Formula  Case  Method  Distance from In to its nearest bonded C neighbour [angstrom]  Maximum In–C bond length [angstrom]  d(In–O_surf) [angstrom]  Height z (z = 0 at the top heavy atom of the adsorbate-free surface) [angstrom]
low-cristobalite SiO2 (101) facet terminated by single silanols at 4.9/nm²  In atom (bonded to 3 C, and to O of the surface) of intact adsorbed InMe3, at a coverage of 0.61/nm²  r2SCAN+rVV10  2.17  2.19  2.46  1.8